* PbO, sheet: GGA-PBEsol cell length a 3.954 angstrom, average nearest-neighbor distance 2.312 angstrom, distance between the outermost atomic planes 2.397 angstrom, average distance d_avg from O to the 4 nearest atoms 2.312 angstrom
* Fe2Co3Ni3 (space group P-4m2, tetragonal), lithium dopant on a nickel site (next to 4 Co, 4 Fe and 4 Ni), doped with 8.33% lithium: GGA-PBEsol cell length a 3.517 angstrom, unit-cell edge length c 6.843 angstrom, ⟨d⟩ from the doped site to its 12 NNs 2.479 angstrom, change in average atomic volume 0.177 %